Nb₂PdS₄Se₂ in C2/m, No. 12 by r²SCAN with spin–orbit coupling (remark: The undoped crystal's own electrons and holes change the coefficient by 10 μV/K or more up to 10²¹ per cm³ at 300 K, up to 10²¹ at 600 K and up to 10²¹ at 900 K, and the second set's often at heavier doping and lower temperature too. Those values, of which some even have their sign reversed, hang on the overlap, and on giving electrons and holes the same relaxation time. r2SCAN can close a real gap) => undoped conductivity over relaxation time (third, 300 K) 2.2 ×10¹⁸ per Ω m s, undoped conductivity over relaxation time (third, 600 K) 2.5 ×10¹⁸ per Ω m s, undoped conductivity over relaxation time (third, 900 K) 2.8 ×10¹⁸ per Ω m s